At the r2SCAN+D3(BJ) level, SnTaSe4 (P2/m, monoclinic) (at the lattice parameters of TaPtSe4) shows an electronic density of states near the Fermi level (within about 0.2 eV) of 0.382 states/eV per atom.

According to DFT (PBE), Ni2PdPtGe4 (Pm, monoclinic) ((001) biaxial strain, ε = +1%) has an electronic density of states near the Fermi level (within about 0.2 eV) of 0.305 states/eV per atom, a strain energy per atom of 1.767 meV per atom and an average of the two in-plane principal stresses (tension taken as positive) of 1.835 GPa.

According to DFT (PBEsol), Fe2Th (Fd-3m, cubic) has an electronic density of states near the Fermi level (within about 0.2 eV) of 1.334 states/eV per atom, a spin polarization around the Fermi energy of -53.44 % and a max. atomic spin moment ms of 1.673 μ_B.

According to PBE+D3(BJ), CuSnO2 (P4mm, tetragonal) has an electronic density of states near the Fermi level (within about 0.2 eV) of 0.461 states/eV per atom and a mean Fermi velocity ⟨vF⟩ of 3.224 10⁵ m/s.